DFT results

formula & space group & case & method & result \\
\hline
cubic pyrochlore calcium pyroniobate & - & p-type transport & HSE06+SOC & maximum PF/τ at 300 K 15 ×10¹⁰ W/(m K² s); maximum PF/τ at 600 K 24 ×10¹⁰ W/(m K² s); maximum PF/τ at 900 K 25 ×10¹⁰ W/(m K² s) \\
Sr6As3P & P21/c & - & HSE06 & electronic dielectric constant 6.77; index of refraction 2.60; birefringence 0.046; sub-bandgap reflectance 0.198; optical polarizability 53.7 Å³ per formula unit \\